Simulation summary

We ran DFT-HSE06 on HfZrO4 (P21) and found that its calculated minimum vertical gap between the valence and conduction bands is 5.41 eV.
When Tl2GaCl9 (C2221) is calculated with DFT-r2SCAN, the G-modulus is 2 GPa and the modulus of elasticity in tension is 6 GPa.
When the intermetallic LiNi2Sn2 (10-10) surface (P-3m1, no. 164) (non-spin-polarized) is calculated with DFT-r2SCAN, the WF is 3.50 eV.
We ran DFT-HSE06 on Ca3(AsO4)2 (R-3c, no. 167) and found that its calculated energy band gap is 4.77 eV.
When the magnesium chromium zirconium nitride MgCrZr2N4 (I-4m2, no. 119) is calculated with DFT-r2SCAN, the bulk modulus B is 216 GPa.
We ran DFT-r2SCAN on the potassium zirconium vanadium oxide KZr2V3O12 (R-3c, no. 167) and found that its G-modulus is 36 GPa and its modulus of elasticity in tension is 94 GPa.
We ran DFT-r2SCAN on UHf3C4 (C2/m) (remark: the magnetic order is undecided) and found that its total magnetic moment per atom is 0.00 μB per atom.
When intermetallic Ni6HgIn (P-6m2, no. 187) is calculated with r²SCAN+rVV10, the total magnetic moment per atom is 0.30 μB per atom.
We ran DFT-r2SCAN on the barium copper vanadium oxide BaCu2VO5 (P212121, no. 19) and found that its bulk modulus B is 71 GPa.
When the copper osmium oxide CuOsO4 (P2/c, no. 13) is calculated with DFT-r2SCAN, the calculated energy band gap is 0.00 eV.
We ran r²SCAN+rVV10 on LiBC (I4/mcm, no. 140) and found that its cell volume per atom is 8.8 A^3/atom.
When the calcium tin telluride Ca4Sn9Te13 (I4/m, no. 87) is calculated with DFT-r2SCAN, the cell volume per atom is 32.7 A^3/atom.
When the LiZrTiTaC2S2 (0001) surface (R3m, no. 160) is calculated with the study of adsorption in HSE06+D4 (starting from r²SCAN's structures), the H adsorption energy (HSE06+D4) is 0.75 eV.
We ran r²SCAN+rVV10 on the L21 Fe2VGa (331) surface and found that its γ_surf is 2.68 J m-2.
When Li2CaMgAl2N4 (Pc, no. 7) is calculated with DFT-r2SCAN, the G-modulus is 67 GPa and the modulus of elasticity in tension is 166 GPa.
When Sc3Mn4Fe14In4Sn14 (Amm2) is calculated with DFT-r2SCAN, the maximum atomic magnetic moment μ_max is 3.39 μB, the net magnetization is 0.00 T, the abs((N_↑ − N_↓)/(N_↑ + N_↓)) at EF is 0.00 % and the energy of the lowest non-ferromagnetic order relative to the ferromagnetic state is -8 meV per magnetic atom.
We ran r²SCAN+U+rVV10 on the (001) surface of Li2Fe2O3 (C2) and found that its γ_surf is 0.70 J m-2.
We ran DFT-HSE06 on TiTe2O6 (C2, no. 5) and found that its calculated energy band gap is 4.07 eV.
When the manganese arsenide Mn2As (Pm, no. 6) is calculated with DFT-r2SCAN (remark: the magnetic order is undecided), the total magnetic moment per atom is 0.00 μB per atom.
We ran DFT-r2SCAN on the strontium tin oxide SrSn3O4 (P-62c, no. 190) and found that its bulk modulus B is 44 GPa.
We ran DFT-HSE06 on the zinc gallium titanium oxide Zn11Ga6Ti6O32 (R-3m, no. 166) and found that its cell volume per atom is 10.8 A^3/atom.
We ran DFT-r2SCAN on Pa3Pt (P42/mcm) (no spin) and found that its density is 15.87 g/cc, its E_coh is 6.39 eV per atom and its Fermi-level density of states is 2.008 per eV per atom.
When intermetallic MgZrZn4 (F-43m, no. 216) is calculated with DFT-r2SCAN, the bulk modulus B is 94 GPa.
When the titanium tin niobium oxide Ti7SnNb4O26 (P2/m, no. 10) is calculated with DFT-HSE06, the calculated energy band gap is 3.84 eV.